DFT results

P4/mmm FePt(100) on F-43m ZnS(110) by r2SCAN+rVV10 => shortest interatomic distance across the interface 2.30 Å, interfacial dipole -0.635 eV
Ca2HfZrO6 (No. 86) by r2SCAN meta-GGA => ΔEf -3.6 eV per atom
K(110) on LiF(110) (rock salt structure) by r2SCAN+rVV10 with HSE06 band edges => Schottky barrier Φn 3.78 eV
Fm-3m Pt(100) on P21/c TaON(111) by r2SCAN+rVV10 with HSE06 band edges (remark: this method failed a lab check: a barrier's change between two metals on one substrate) => Schottky barrier Φn 0.901 eV, Schottky barrier Φp 2.18 eV
CaCdHf2O6 (No. 148), partner: Ru(0001) by r2SCAN with HSE06's edges => Schottky barrier for electron injection from ruthenium (0001) calculated using r2SCAN with HSE06 band-edge positions 3.16 eV, hole Schottky barrier at the interface with ruthenium (0001) from r2SCAN using HSE06 band edges 2.10 eV
cubic BaSnO3(100) with a Mn5Si3-type Y5Si3(10-10) overlayer by r2SCAN+rVV10 with HSE06 band edges (remark: this method failed a lab check: a barrier's change between two metals on one substrate) => Schottky barrier Φn -0.882 eV, Schottky barrier Φp 3.47 eV
Ca-terminated CaSnO3(010)/Re(0001) interface by r2SCAN+rVV10 with HSE06 band edges => Schottky barrier Φn 0.373 eV
TaAl (No. 166) by r2SCAN meta-GGA => shear modulus μ 101 GPa, Young's modulus 255 GPa
tetragonal BiOI(001) deposited on PbFCl-type NdSF(001) by r2SCAN+rVV10 => work of interfacial separation 0.432 J/m^2, shortest interatomic distance across the interface 3.64 Å, interfacial dipole -0.892 eV
CaHfO3 (R3c) by r2SCAN meta-GGA => ΔEf -3.6 eV per atom [experimental value: CaHfO3 (Pnma): formation enthalpy -433 kcal/mol, or -3.755 eV/atom (298 K)]
I41/amd TiO2(112) on F-43m AlP(100) by r2SCAN+rVV10 with HSE06 band edges => valence band discontinuity ΔEv (positive if higher in the film) -2.45 eV, conduction band discontinuity ΔEc (positive if higher in the film) -1.12 eV
film of orthorhombic Zn2SnO4(001) [spinel (100)] on β-SiB3(100), lattice match 3 by r2SCAN+rVV10 with HSE06 band edges => valence band discontinuity ΔEv (positive if higher in the film) -1.73 eV, conduction band discontinuity ΔEc (positive if higher in the film) -1.10 eV